First-principles data

With r²SCAN, we obtain for OsIrSiP₇(141̄) [P2₁, No. 4] (remark: may be polar) a surface energy of 1.42 J/m^2.

With r2SCAN+rVV10, we obtain for the (011) surface of Cs2AgVTe4 [Fddd] a surface energy of 0.21 J/m^2.

Calculations on SnClF₃(231) [I4₁/a, No. 88] with r²SCAN yield a surface energy of 0.10 J/m^2.

With r²SCAN, we obtain for Hf₂V₂Si₃(113̄) [P2₁/c, No. 14] a surface energy of 2.45 J/m^2.

With r2SCAN+rVV10, we obtain for the (01-11) surface of MgGe2Te2 [P-3m1] a surface energy of 0.52 J/m^2.

With r²SCAN, we obtain for Hf₅Sb₃(101) [I4/mcm, No. 140] a surface energy of 1.00 J/m^2.

With r²SCAN, we obtain for CuZr₄Se₄S₄(311) [F4̄3m, No. 216] a surface energy of 0.63 J/m^2.

With r2SCAN+rVV10, we obtain for GeNbVTe₄(100) [P2₁, No. 4] a surface energy of 0.17 J/m^2.

With r²SCAN, we obtain for Ba₂AcSF₅(100) [P4/nmm, No. 129] a surface energy of 0.57 J/m^2.

With r²SCAN, we obtain for Ta₂Fe₃Ge₂(112̄0) [R3m, No. 160] (non-spin-polarized) a surface energy of 2.56 J/m^2.

With r²SCAN, we obtain for LaCo₃Pt₂(303̄1) [P6/mmm, No. 191] a surface energy of 1.51 J/m^2.

With r²SCAN, we obtain for La₂MgAl₂O₇(201) [P4̄2₁m, No. 113] a surface energy of 1.14 J/m^2.

With r²SCAN, we obtain for the (11-21) surface of Th2Cu3Ag [P6/mmm] a surface energy of 1.31 J/m^2.

Calculations on the (01-12) surface of Ca3MoO6 [R-3] with r²SCAN yield a surface energy of 1.05 J/m^2.

Calculations on MnGa₃Nb₁₁MoO₃₆(110) [P1, No. 1] with r²SCAN yield a surface energy of 0.73 J/m^2.

With r2SCAN+rVV10, we obtain for ordered In₀.₂₅Ga₀.₇₅Te(112̄0) [P3m1, No. 156] a surface energy of 0.65 J/m^2.

Calculations on the (011) surface of Ca2RhNbO6 [P21/c] with r²SCAN (remark: may be polar) yield a surface energy of 1.93 J/m^2.

With PBEsol, we obtain for the (001) surface of Mg2Ta2Mo3N8 [Cmc21] (remark: may be polar) a surface energy of 2.64 J/m^2.

With r²SCAN, we obtain for the (530) surface of Be2GaSi2N5 [Cc] (remark: may be polar) a surface energy of 2.28 J/m^2.

With r²SCAN, we obtain for CoOs₃Si₄(0001) [R3, No. 146] a surface energy of 2.17 J/m^2.

With r²SCAN, we obtain for PbGe₅₁(101̄4) [R3, No. 146] a surface energy of 1.14 J/m^2.

With r²SCAN, we obtain for ordered Cd₀.₅Zn₀.₅Te(100) [P4̄m2, No. 115] a surface energy of 0.28 J/m^2.

Calculations on Ta₂WB₂(301) [P4/mbm, No. 127] with r²SCAN yield a surface energy of 3.75 J/m^2.

With r2SCAN+U, we obtain for Ge₂MoO₆(201) [P4₂/mnm, No. 136] a surface energy of 1.19 J/m^2.